Computed values

Within HSE, a defect pair of substitutional O on the N site and substitutional Li on the Al site in w-AlN (charge 0, spin 1/2, about Cs symmetry, nucleus: N with 3 Al at 1.82 to 1.85 Å and 1 Li at 1.92 Å, 3.31 Å from the atom with the most spin, mean of 2 alike) is found to have a principal ¹⁴N hyperfine value (smallest in size) of 1.32 MHz, a principal ¹⁴N hyperfine value (middle in size) of 1.33 MHz, a principal ¹⁴N hyperfine value (largest in size) of 8.25 MHz and a core-polarization part of the isotropic ¹⁴N hyperfine coupling of -2.17 MHz.
The etch step *PH + HCl(g) → Cl (on 2 In) + *PH-H (HCl splitting its H-Cl bond) on InP(100)-(2×2), ending in P dimers with one H each (1.39 nm² cell) was studied in transition-state theory on r2SCAN+rVV10 (remark: not checked against measurements), where its log10 of the rate of crossing the barrier in s⁻¹ (from the gas at 1 Torr, per free site, 25 °C) equals -0.1, its log10 of the rate of crossing the barrier in s⁻¹ (from the gas at 1 Torr, per free site, 250 °C) equals 1.2, its log10 of the rate of crossing the barrier in s⁻¹ (from the gas at 1 Torr, per free site, 600 °C) equals 2.1, its log10 of the rate constant of crossing the barrier in s⁻¹ (from the adsorbed state, 25 °C) equals 2.8, its log10 of the rate constant of crossing the barrier in s⁻¹ (from the adsorbed state, 250 °C) equals 6.9 and its log10 of the rate constant of crossing the barrier in s⁻¹ (from the adsorbed state, 600 °C) equals 9.1.